Relaxed structures from a DFT study of Fe on Si's site at the 90° Shockley partial in Si (Fd-3m)

They can include metastable forms and reference structures, such as a clean host or a free molecule. Learned potentials proposed many of the starting structures, and made any amorphous part.

The defect in the dipole's cell (FeSi575, charge -1, net moment 3 μB), relaxed in r2SCAN:
576
Lattice="18.8433 -18.9121 -0.0004 21.0148 18.9121 -0.0003 0 0 15.3992" pbc="T T T"
Si 16.451 -12.988 0.046
Si 23.081 -12.991 0.047
Si 18.668 -12.201 0.041
Si 25.254 -12.156 0.04
Si 11.935 -9.836 0.031
Si 18.641 -9.839 0
Si 14.173 -9.039 0
Si 9.705 -5.784 0.047
Si 30.745 3.419 0.048
Si 30.73 5.822 0.036
Si 32.956 6.682 0.045
Si 26.256 9.055 0.002
Si 28.494 9.862 0.032
Si 15.157 12.171 0.032
Si 21.749 12.211 0.037
Si 17.331 13.002 0.038
Si 23.964 12.999 0.047
Si 21.001 -16.151 0.101
Si 16.542 -15.35 0.087
Si 7.473 -6.652 0.051
Si 9.695 -3.368 0.069
Si 31.762 -2.867 0.069
Si 5.061 -2.747 0.108
Si 35.343 2.758 0.099
Si 8.646 2.896 0.13
Si 4.335 3.569 0.102
Si 17.227 15.356 0.088
Si 23.863 15.36 0.09
Si 19.404 16.163 0.096
Si 31.275 -0.569 0.248
Si 37.914 -0.393 0.188
Si 2.47 0.403 0.19
Si 35.644 0.396 0.243
Si 4.73 -0.391 0.26
Si 9.088 0.618 0.535
Si 11.361 0.628 1.425
Fe 29.391 -0.557 1.641
Si 15.755 -0.395 1.693
Si 24.729 0.385 1.704
Si 26.485 -3.581 1.845
Si 13.153 -3.47 1.825
Si 19.914 -3.539 1.832
Si 15.456 -2.739 1.821
Si 22.152 -2.734 1.826
Si 22.451 -0.387 1.756
Si 18.02 0.394 1.756
Si 18.294 2.744 1.818
Si 25 2.736 1.825
Si 11.777 2.909 1.786
Si 20.532 3.547 1.83
Si 27.304 3.467 1.832
Si 13.993 3.595 1.804
Si 14.053 5.933 1.844
Si 15.293 -9.838 1.929
Si 21.948 -9.845 1.922
Si 28.517 -9.799 1.869
Si 17.525 -9.054 1.919
Si 24.143 -9.037 1.914
Si 30.72 -6.785 1.862
Si 17.564 -6.69 1.878
Si 24.174 -6.693 1.879
Si 13.087 -5.85 1.88
Si 19.798 -5.899 1.871
Si 26.377 -5.916 1.864
Si 28.664 -2.791 1.89
Si 20.635 5.907 1.868
Si 27.345 5.851 1.881
Si 16.259 6.703 1.866
Si 22.869 6.698 1.879
Si 9.684 6.797 1.863
Si 16.278 9.047 1.905
Si 22.898 9.062 1.918
Si 11.899 9.811 1.866
Si 25.13 9.848 1.93
Si 18.474 9.854 1.916
Si 17.685 -16.142 2.019
Si 19.883 -15.35 2.017
Si 13.081 -13.017 1.977
Si 19.782 -12.994 1.971
Si 15.31 -12.211 1.965
Si 21.98 -12.199 1.965
Si 10.814 -9.02 1.958
Si 10.828 -6.616 1.96
Si 32.892 -5.964 1.952
Si 6.315 -5.884 1.981
Si 32.818 -3.627 2.008
Si 6.241 -3.512 2.02
Si 34.956 -2.761 2.017
Si 8.463 -2.647 2.03
Si 31.923 2.665 2.012
Si 5.435 2.768 2.038
Si 34.155 3.519 2.01
Si 7.565 3.659 2.043
Si 7.506 5.99 1.971
Si 29.598 6.634 1.954
Si 29.609 9.038 1.957
Si 18.433 12.21 1.957
Si 25.103 12.219 1.966
Si 20.631 13.003 1.967
Si 20.523 15.359 2.011
Si 22.721 16.152 2.021
Si 1.395 -0.4 2.106
Si 34.481 -0.432 2.144
Si 38.997 0.408 2.098
Si 5.799 0.421 2.209
Si 32.127 0.303 2.278
Si 8.082 -0.31 2.393
Si 12.38 -0.303 3.42
Si 27.988 0.291 3.383
Si 14.676 0.405 3.593
Si 25.421 -2.739 3.736
Si 12.027 -2.644 3.742
Si 19.1 -0.399 3.687
Si 25.728 -0.39 3.65
Si 21.361 0.405 3.688
Si 15.002 2.749 3.721
Si 17.226 3.538 3.746
Si 10.774 3.757 3.737
Si 18.636 -9.844 3.849
Si 25.223 -9.831 3.843
Si 20.85 -9.051 3.841
Si 27.419 -9.059 3.8
Si 14.167 -9.047 3.849
Si 14.2 -6.665 3.809
Si 20.885 -6.692 3.802
Si 27.423 -6.742 3.787
Si 29.646 -6.087 3.8
Si 16.455 -5.9 3.797
Si 23.098 -5.889 3.795
Si 29.63 -3.796 3.759
Si 16.559 -3.537 3.753
Si 23.206 -3.533 3.759
Si 18.823 -2.75 3.752
Si 28.369 2.623 3.771
Si 21.622 2.757 3.751
Si 23.887 3.54 3.752
Si 17.326 5.895 3.785
Si 23.977 5.905 3.798
Si 10.779 6.062 3.776
Si 12.999 6.74 3.774
Si 19.541 6.698 3.797
Si 26.231 6.674 3.81
Si 12.998 9.06 3.793
Si 19.569 9.057 3.835
Si 26.255 9.056 3.85
Si 15.192 9.842 3.83
Si 21.785 9.85 3.847
Si 21 -16.153 3.949
Si 16.537 -15.354 3.934
Si 16.447 -12.993 3.895
Si 23.079 -12.995 3.896
Si 18.663 -12.205 3.889
Si 25.252 -12.163 3.89
Si 11.927 -9.848 3.881
Si 7.473 -6.652 3.901
Si 9.705 -5.784 3.897
Si 9.696 -3.368 3.918
Si 35.336 2.754 3.94
Si 30.695 3.377 3.909
Si 30.708 5.794 3.893
Si 32.939 6.664 3.897
Si 28.493 9.861 3.881
Si 15.153 12.179 3.87
Si 21.748 12.211 3.886
Si 17.328 13.005 3.884
Si 23.964 12.999 3.896
Si 17.222 15.359 3.934
Si 23.863 15.359 3.938
Si 19.4 16.163 3.938
Si 31.742 -2.894 3.965
Si 5.061 -2.747 3.957
Si 37.887 -0.396 4.005
Si 2.469 0.401 4.037
Si 35.601 0.388 4.04
Si 8.648 2.896 3.98
Si 4.334 3.565 3.952
Si 4.729 -0.392 4.108
Si 31.219 -0.624 4.322
Si 9.092 0.618 4.385
Si 28.976 -0.621 5.266
Si 11.364 0.627 5.276
Si 15.754 -0.395 5.543
Si 28.636 -2.91 5.647
Si 22.404 -0.385 5.628
Si 18.019 0.393 5.607
Si 24.654 0.406 5.58
Si 11.778 2.909 5.636
Si 28.52 -9.804 5.722
Si 30.74 -6.809 5.728
Si 17.56 -6.691 5.728
Si 24.161 -6.699 5.724
Si 13.086 -5.851 5.73
Si 19.793 -5.9 5.722
Si 26.365 -5.931 5.704
Si 26.424 -3.594 5.666
Si 13.153 -3.471 5.675
Si 19.904 -3.541 5.685
Si 15.455 -2.74 5.671
Si 22.138 -2.736 5.679
Si 18.294 2.743 5.667
Si 24.972 2.751 5.684
Si 20.531 3.547 5.679
Si 27.268 3.496 5.685
Si 13.994 3.594 5.655
Si 14.054 5.933 5.695
Si 20.635 5.907 5.718
Si 27.332 5.871 5.741
Si 16.26 6.703 5.714
Si 22.868 6.698 5.727
Si 9.686 6.794 5.715
Si 11.907 9.792 5.727
Si 13.085 -13.017 5.825
Si 19.78 -12.996 5.82
Si 15.312 -12.21 5.814
Si 21.978 -12.202 5.814
Si 15.292 -9.838 5.778
Si 21.944 -9.848 5.771
Si 17.524 -9.055 5.769
Si 10.812 -9.021 5.807
Si 24.139 -9.042 5.762
Si 10.827 -6.617 5.81
Si 32.911 -5.981 5.809
Si 6.315 -5.884 5.83
Si 7.506 5.989 5.821
Si 29.591 6.633 5.807
Si 16.278 9.049 5.75
Si 29.608 9.038 5.808
Si 22.898 9.062 5.767
Si 25.129 9.849 5.779
Si 18.475 9.854 5.764
Si 18.432 12.209 5.803
Si 25.103 12.22 5.815
Si 20.631 13.004 5.814
Si 17.681 -16.144 5.864
Si 19.881 -15.353 5.864
Si 32.845 -3.648 5.868
Si 6.241 -3.512 5.869
Si 34.973 -2.758 5.872
Si 8.464 -2.647 5.879
Si 1.382 -0.401 5.945
Si 38.977 0.404 5.928
Si 31.942 2.661 5.855
Si 5.435 2.768 5.887
Si 34.165 3.521 5.856
Si 7.565 3.658 5.892
Si 20.522 15.361 5.857
Si 22.72 16.152 5.868
Si 34.578 -0.412 6.018
Si 5.801 0.421 6.056
Si 8.083 -0.31 6.242
Si 32.29 0.314 6.161
Si 12.383 -0.303 7.272
Si 28.033 0.304 7.283
Si 14.681 0.405 7.447
Si 19.085 -0.398 7.548
Si 25.745 -0.396 7.47
Si 27.421 -9.052 7.648
Si 27.423 -6.732 7.631
Si 29.642 -6.054 7.631
Si 16.454 -5.901 7.648
Si 23.1 -5.888 7.644
Si 29.642 -3.748 7.596
Si 16.556 -3.538 7.605
Si 23.205 -3.531 7.607
Si 18.818 -2.75 7.606
Si 25.426 -2.743 7.585
Si 12.029 -2.644 7.593
Si 21.336 0.409 7.557
Si 15.004 2.749 7.573
Si 28.389 2.652 7.594
Si 21.612 2.761 7.607
Si 17.228 3.536 7.597
Si 23.872 3.551 7.612
Si 10.774 3.755 7.588
Si 17.327 5.894 7.635
Si 10.78 6.06 7.628
Si 13.001 6.732 7.629
Si 19.543 6.696 7.648
Si 16.452 -12.989 7.744
Si 23.08 -12.993 7.745
Si 18.667 -12.202 7.739
Si 25.253 -12.161 7.739
Si 11.928 -9.846 7.73
Si 18.637 -9.842 7.699
Si 25.225 -9.827 7.692
Si 14.168 -9.046 7.699
Si 20.852 -9.049 7.691
Si 14.199 -6.665 7.66
Si 20.886 -6.69 7.652
Si 9.705 -5.783 7.747
Si 30.714 5.797 7.74
Si 23.971 5.913 7.653
Si 26.223 6.688 7.666
Si 32.945 6.666 7.745
Si 13.004 9.049 7.652
Si 19.57 9.056 7.685
Si 26.251 9.066 7.704
Si 15.198 9.832 7.683
Si 21.785 9.848 7.697
Si 28.492 9.864 7.731
Si 15.166 12.166 7.726
Si 21.749 12.21 7.734
Si 17.337 13.001 7.736
Si 23.964 12.999 7.745
Si 21 -16.152 7.796
Si 16.547 -15.349 7.783
Si 7.473 -6.65 7.751
Si 9.696 -3.367 7.768
Si 31.771 -2.889 7.808
Si 5.061 -2.747 7.805
Si 35.349 2.759 7.791
Si 8.646 2.895 7.83
Si 30.721 3.379 7.753
Si 4.334 3.566 7.8
Si 17.236 15.355 7.785
Si 23.863 15.359 7.786
Si 19.411 16.162 7.791
Si 37.926 -0.393 7.87
Si 2.466 0.401 7.876
Si 35.665 0.4 7.917
Si 4.727 -0.392 7.952
Si 31.319 -0.608 8.178
Si 9.089 0.617 8.235
Si 29.066 -0.617 9.126
Si 11.361 0.626 9.125
Si 15.758 -0.395 9.402
Si 24.687 0.404 9.424
Si 26.438 -3.584 9.516
Si 13.154 -3.47 9.527
Si 19.908 -3.539 9.535
Si 28.654 -2.898 9.503
Si 15.457 -2.74 9.525
Si 22.144 -2.734 9.53
Si 22.426 -0.385 9.472
Si 18.025 0.394 9.474
Si 18.293 2.744 9.523
Si 24.979 2.751 9.529
Si 11.777 2.908 9.487
Si 20.531 3.546 9.54
Si 27.279 3.487 9.529
Si 13.994 3.592 9.507
Si 14.055 5.93 9.549
Si 15.295 -9.835 9.628
Si 21.948 -9.843 9.621
Si 28.519 -9.799 9.57
Si 17.527 -9.052 9.619
Si 24.144 -9.036 9.612
Si 30.734 -6.786 9.568
Si 17.563 -6.689 9.579
Si 24.168 -6.692 9.573
Si 13.087 -5.85 9.58
Si 19.796 -5.898 9.573
Si 26.373 -5.923 9.553
Si 20.634 5.907 9.573
Si 27.338 5.867 9.581
Si 16.261 6.699 9.565
Si 22.868 6.697 9.586
Si 9.685 6.797 9.564
Si 16.281 9.042 9.603
Si 22.897 9.062 9.621
Si 11.903 9.809 9.57
Si 18.477 9.851 9.615
Si 25.127 9.852 9.634
Si 17.691 -16.14 9.714
Si 19.888 -15.348 9.714
Si 13.09 -13.013 9.675
Si 19.785 -12.992 9.669
Si 15.317 -12.206 9.664
Si 21.982 -12.197 9.664
Si 10.814 -9.02 9.657
Si 10.828 -6.615 9.66
Si 32.915 -5.985 9.655
Si 6.314 -5.882 9.681
Si 32.856 -3.654 9.716
Si 6.239 -3.51 9.719
Si 34.984 -2.759 9.719
Si 8.462 -2.646 9.729
Si 31.956 2.662 9.709
Si 5.433 2.769 9.737
Si 34.177 3.527 9.705
Si 7.564 3.659 9.742
Si 7.506 5.99 9.671
Si 29.595 6.636 9.653
Si 29.609 9.04 9.656
Si 18.438 12.206 9.655
Si 25.101 12.223 9.668
Si 20.635 13.002 9.665
Si 20.529 15.358 9.708
Si 22.726 16.152 9.719
Si 1.405 -0.399 9.798
Si 39.015 0.412 9.783
Si 34.616 -0.409 9.872
Si 5.793 0.421 9.906
Si 32.336 0.319 10.033
Si 8.078 -0.31 10.092
Si 12.377 -0.304 11.121
Si 28.074 0.32 11.122
Si 25.785 -0.392 11.317
Si 14.673 0.404 11.297
Si 25.441 -2.736 11.437
Si 12.026 -2.644 11.442
Si 19.119 -0.399 11.406
Si 21.39 0.402 11.425
Si 15.002 2.747 11.424
Si 28.404 2.663 11.443
Si 17.225 3.538 11.449
Si 10.773 3.757 11.437
Si 18.642 -9.838 11.549
Si 25.227 -9.824 11.542
Si 14.171 -9.042 11.549
Si 20.856 -9.045 11.541
Si 27.423 -9.047 11.498
Si 14.203 -6.662 11.51
Si 20.892 -6.686 11.502
Si 27.427 -6.727 11.482
Si 29.645 -6.045 11.483
Si 16.459 -5.898 11.499
Si 23.106 -5.882 11.495
Si 29.652 -3.738 11.46
Si 16.564 -3.535 11.456
Si 23.217 -3.525 11.457
Si 18.83 -2.748 11.46
Si 21.627 2.756 11.461
Si 23.89 3.536 11.472
Si 17.326 5.895 11.488
Si 23.979 5.903 11.506
Si 10.779 6.062 11.477
Si 12.997 6.742 11.476
Si 19.541 6.698 11.5
Si 26.232 6.675 11.517
Si 12.997 9.064 11.5
Si 19.57 9.058 11.537
Si 15.198 9.83 11.531
Si 21.785 9.851 11.549
Si 21 -16.151 11.65
Si 16.556 -15.344 11.633
Si 16.458 -12.984 11.594
Si 23.081 -12.991 11.596
Si 18.672 -12.198 11.589
Si 25.254 -12.158 11.59
Si 11.932 -9.842 11.58
Si 7.472 -6.65 11.6
Si 9.704 -5.783 11.596
Si 9.694 -3.367 11.618
Si 35.361 2.766 11.64
Si 30.731 3.394 11.598
Si 30.719 5.807 11.588
Si 32.951 6.672 11.595
Si 26.255 9.057 11.552
Si 28.493 9.864 11.58
Si 15.166 12.161 11.574
Si 21.749 12.212 11.588
Si 17.338 12.999 11.585
Si 23.964 13.002 11.598
Si 17.239 15.351 11.634
Si 23.863 15.361 11.64
Si 19.415 16.161 11.64
Si 31.788 -2.893 11.653
Si 5.06 -2.746 11.658
Si 37.955 -0.391 11.714
Si 2.466 0.403 11.738
Si 8.645 2.897 11.679
Si 4.335 3.568 11.652
Si 4.727 -0.391 11.809
Si 35.71 0.41 11.757
Si 31.342 -0.611 12.016
Si 9.086 0.618 12.084
Si 29.102 -0.585 12.977
Si 11.359 0.627 12.975
Si 15.754 -0.395 13.245
Si 22.502 -0.388 13.346
Si 18.02 0.394 13.311
Si 24.809 0.38 13.331
Si 11.775 2.909 13.336
Si 28.519 -9.796 13.421
Si 30.725 -6.772 13.429
Si 17.57 -6.685 13.429
Si 24.173 -6.688 13.424
Si 19.804 -5.894 13.424
Si 26.378 -5.915 13.404
Si 13.087 -5.85 13.43
Si 26.452 -3.574 13.37
Si 13.153 -3.47 13.375
Si 19.925 -3.534 13.388
Si 28.663 -2.869 13.363
Si 15.455 -2.74 13.373
Si 22.168 -2.732 13.389
Si 18.295 2.744 13.37
Si 25.007 2.738 13.39
Si 20.533 3.548 13.385
Si 27.301 3.473 13.395
Si 13.991 3.595 13.355
Si 14.053 5.933 13.395
Si 20.635 5.908 13.42
Si 27.347 5.857 13.436
Si 16.259 6.703 13.417
Si 22.869 6.697 13.432
Si 9.685 6.8 13.413
Si 11.899 9.821 13.423
Si 13.098 -13.002 13.524
Si 19.784 -12.992 13.521
Si 15.323 -12.199 13.513
Si 21.982 -12.197 13.515
Si 15.3 -9.829 13.478
Si 21.95 -9.841 13.471
Si 10.815 -9.018 13.506
Si 17.532 -9.048 13.469
Si 24.146 -9.033 13.462
Si 10.828 -6.614 13.509
Si 32.915 -5.992 13.502
Si 6.315 -5.883 13.531
Si 31.971 2.691 13.55
Si 7.506 5.992 13.521
Si 29.599 6.64 13.503
Si 16.278 9.048 13.456
Si 29.61 9.042 13.504
Si 22.898 9.062 13.469
Si 25.13 9.848 13.481
Si 18.475 9.854 13.466
Si 18.434 12.208 13.508
Si 25.103 12.219 13.517
Si 20.632 13.004 13.518
Si 17.686 -16.141 13.57
Si 19.885 -15.349 13.567
Si 32.856 -3.667 13.565
Si 6.24 -3.511 13.569
Si 34.981 -2.764 13.564
Si 8.463 -2.647 13.579
Si 5.435 2.769 13.587
Si 34.189 3.54 13.553
Si 7.564 3.661 13.592
Si 20.524 15.361 13.563
Si 22.722 16.154 13.573
Si 1.394 -0.398 13.66
Si 34.661 -0.409 13.694
Si 38.995 0.408 13.653
Si 5.798 0.422 13.758
Si 32.418 0.36 13.816
Si 8.08 -0.31 13.943
Si 12.378 -0.303 14.97
Si 28.402 0.268 15.127
Si 14.675 0.406 15.143
Si 19.104 -0.398 15.238
Si 25.971 -0.416 15.236
Si 21.366 0.404 15.244
Si 27.423 -9.041 15.348
Si 27.427 -6.72 15.336
Si 29.632 -6.003 15.339
Si 16.459 -5.897 15.348
Si 23.115 -5.88 15.348
Si 16.562 -3.535 15.303
Si 23.243 -3.522 15.315
Si 18.825 -2.748 15.303
Si 25.478 -2.737 15.31
Si 12.027 -2.644 15.292
Si 28.456 2.649 15.302
Si 15.002 2.749 15.271
Si 21.626 2.757 15.304
Si 17.225 3.539 15.296
Si 23.89 3.54 15.312
Si 10.773 3.757 15.286
Si 17.326 5.896 15.336
Si 10.778 6.062 15.326
Si 12.998 6.739 15.324
Si 19.541 6.698 15.348
Si 12.998 9.059 15.344
Si 25.227 -9.821 15.392
Si 20.857 -9.045 15.391
Si 14.203 -6.66 15.359
Si 20.898 -6.685 15.353
Si 29.614 -3.685 15.356
Si 23.978 5.905 15.35
Si 26.232 6.673 15.364
Si 19.569 9.058 15.386
Si 15.194 9.837 15.385
Si 21.785 9.851 15.397
